When the splitting of the Si(OH)F-Si bond by HF2⁻ at a (100)-type edge atom of a water-solvated ten-atom silicon cage with dangling bonds saturated by hydrogen (3 further explicit waters, etchant at 1 mol/L, associative path) is calculated with ωB97M-V/SMD//B3LYP-D4 (remark: this method missed its lab check), the Gibbs energy of the product complex relative to the separated reactants (25 °C) is -113.6 kJ/mol.
When aqueous-phase scission of the silicon–oxygen bond in Si(OSiH3)2F-OSiH3 (a molecular model for SiO2) by the HF2⁻ ion (3 further explicit waters, etchant at 1 mol/L, associative path) is calculated with ωB97M-V/SMD//B3LYP-D4 (remark: this method missed its lab check), the Gibbs energy of the product complex relative to the separated reactants (25 °C) is 3.0 kJ/mol.